* rhombohedral La2IrAg (space group R3m): PET-OMat-S (machine-learned potential) lowest optical phonon at the zone centre (negative if imaginary) 66.32 cm⁻¹
* cubic MgS2 (space group Pa-3), -1% equibiaxial strain in (001): G0W0+BSE binding energy of the lowest direct exciton 0.574 eV, energy of the lowest bright exciton 3.970 eV, refractive index at 589 nm with excitons 2.334